An O atom (bonded to 2 In, 1 Ga and 1 Zn; 2.78 Å from the defect) at interstitial H (charge -1; as a hydroxyl; nearest metals Ga at 2.4 Å, Ga at 2.4 Å, Zn at 2.5 Å, In at 3.1 Å and In at 3.2 Å) in InGaZnO4 quenched into the amorphous state at 3 K ps⁻¹ was studied in HSE06 on r²SCAN geometries (remark: such values missed their lab check; a learned potential made the glass; metals trap two of the electrons, and in HSE06 such forms are almost never as stable as charge +1; includes a lasting rearrangement of the glass), where its electric quadrupole coupling constant C_Q of the O-17 nucleus equals -2.13 MHz. Within HSE06-D3(BJ) on r²SCAN+rVV10 geometries, the AbbA BcA stacking configuration of the parallel SnSe2-on-GaSe bilayer (stacking notation starts at the bottom, capitals mark anions, common in-plane lattice imposed on the layers) (remark: not checked against measurements) is found to have a potential step (top vacuum minus bottom vacuum) of -46.1 mV. Within DD-r²SCAN, interstitial oxygen (O_i) in alpha-alumina (overall spin moment 1 μB when the defect charge is -1, 0 μB when it is -2) (remark: one charge is never the lowest (negative U)) is found to have a generalised configuration coordinate offset ΔQ between the -1 and -2 charge states of 3.71 amu^½ Å and a max. atomic displacement, -1/-2 of 0.39 angstrom. SiH3SiH2 adsorbed on Ru(0001) with an O precoverage of 11.8 nm⁻² (lateral cell area: 1.02 nm²) was studied in optB88-vdW//rev-vdW-DF2 (remark: the same calculation in rev-vdW-DF2 missed its lab check on clean surfaces; an adsorbate has partly split; an adsorbed state may be short-lived), where its ΔΔE_ads vs. clean surface (positive = weaker binding) equals 3.27 eV. Within r²SCAN+rVV10, a slab model of the orthorhombic Pbcn HfO2 (010) surface (free-standing, 2 cation layers) (Miller indices referred to a 4.9 × 5.7 × 5.2 Å cell, clean surface) (remark: not checked against measurements; the k-mesh can miss a band edge) is found to have an ionization energy averaged over both surfaces of 7.51 eV, an E_vac − E_CBM averaged over both faces of 2.99 eV and a calculated band gap Eg (counting any surface states) of 4.52 eV. Silicon-site aluminum (AlSi) in sinoite (disilicon dinitride oxide) (energetically preferred configuration in each charge state) was studied in HSE06 hybrid DFT (remark: not checked against measurements), where its formation energy relative to the unstrained crystal at -1.5% hydrostatic volume strain, charge -1, Fermi energy at the valence band edge equals 113 meV, its formation energy relative to the unstrained crystal at +1.5% hydrostatic volume strain, charge -1, Fermi energy at the valence band edge equals -114 meV, its ΔE_form (-2% biaxial strain, (001) plane, q = -1, EF at VBM) equals 266 meV, its ΔE_form (+2% biaxial strain, (001) plane, q = -1, EF at VBM) equals -276 meV, its strain-induced shift in formation energy for charge state q = -1 with EF at the valence band maximum, uniaxial stress along [100], ε = -1% equals 65 meV and its strain-induced shift in formation energy for charge state q = -1 with EF at the valence band maximum, uniaxial stress along [100], ε = +1% equals -71 meV. InSe2Ta [P-6m2] (crystal structure from r2SCAN) was studied in HSE06 + Boltzmann transport with a constant mean free path (remark: the same calculation in r2SCAN missed its lab check; the lattice has imaginary phonons at 295 K in one or more functionals), where its nH(295 K) from the magnitude of the mean Hall coefficient equals 1.22 ×10²² cm⁻³ and its ratio of Hall mobility to mean free path (in nm) at 295 K equals 2.27 cm²/(V s). Within r²SCAN+rVV10, Hf0.25Zr0.75O2 with the monoclinic P21/c structure and 6.25% cationic substitution by Ce (unstressed, disorder represented by a single Zr23Hf7Ce2O64 quasirandom cell) is found to have a Q_Bader(Ce), mean of 2.41 e, a Q_Bader(Zr), mean of 2.68 e, a Q_Bader(Hf), mean of 2.72 e and a Q_Bader(O), mean of -1.34 e. A surface Ir atom (bonded to 9 Ir, and to Si of the adsorbate; 1.2 Å below the adsorbate-free surface's top heavy atom) beside reacted Si2Cl6 (split into Cl2Si (on Ir and O), Cl3OSi (with O from the slab, on Ir) and Cl (on Ir)) on O-covered Ir(111) (0.25 ML, fcc sites, 2×2) (coverage 0.98 × 10¹⁴ cm⁻²) was studied in r²SCAN on r²SCAN+rVV10 geometries (remark: other products may be lower), where its ground-state partial charge on Ir from Bader analysis equals -0.53 e and its Bader charge on Ir in the core-hole state, including the charge of the hole equals -0.66 e. the 3C polytype of SiC (F-43m) in which gallium substitutes for 0.926% of the carbon atoms (4.5×10²⁰ dopants per cm³) (neutral dopants arranged periodically, fixed undoped r2SCAN cell, without spin-orbit interaction) was studied in r2SCAN meta-GGA (remark: not checked against measurements), where its calculated doping-induced band gap change between the host-like band edges equals 0.083 eV. Within ωB97M-V with measured sublimation enthalpies and rev-vdW-DF2's formation energy of the solid, the reaction TaCl5(g) + 3/2 Si3H8(g) → TaSi2(s) + 5/2 SiCl2(g) + 6 H2(g) (remark: this method missed its lab check) is found to have an enthalpy change of the reaction at 298 K of 0.66 eV. GaN:Sn (P63mc, [Sn] = 1.2×10²¹ cm⁻³, 2.78% of Ga sites) (neutral dopants arranged periodically, fixed undoped r2SCAN cell, without spin-orbit interaction) was studied in r2SCAN meta-GGA (remark: not checked against measurements), where its n/ND equals 1.